Formula & Case & Method & Remark & O 1s XPS binding energy shift (initial-state approximation) referenced to the mean of all O sites in the defect-free film [eV] \\
\hline
InGaZnO4 in a low-density amorphous state at 4.75 g/cm³ & O atom (neighbours Ga at 1.81 Å (which has 4 O), Zn at 1.90 Å (4 O), Zn at 1.92 Å (4 O)), defect-free, melt-quenched sample 5 & r²SCAN & not checked against measurements; a learned potential made the glass & 0.10 \\